Calculated properties

Formula	Space group	Case	Theory	Remark	Density of states within about 0.4 eV of the Fermi energy [states/eV per atom]
VCr3	Cmcm	neutral C interstitial, 32-atom cell	r2SCAN	-	0.590
Hf2Ru6C	Fm-3m, No. 225	neutral vacancy on the Ru sublattice, 36 atoms per supercell	PBEsol	-	0.971
Y3Ag2Al	P-3m1, No. 164	-	r2SCAN	-	0.712
Hf2Cr3Si	P6_3/mmc, No. 194	Nb at the Hf position, sublattice concentration 1/12	HSE06	-	0.630
La2Co2Si	R-3m	-	HSE06	-	0.770
YAu2Al4Si	P4/nmm	Cu substituting for Au (5-fold site), 1 in 8	PBEsol	-	0.226
MgNi3B	Pm-3m	neutral Ni-on-Mg antisite, 35-atom cell	mBEEF	doubtful: the average over energy may be far from the value at the Fermi level itself, and can even change the other way	0.631
CoPd3Se6	R-3, No. 148	-	r2SCAN+rVV10	-	0.486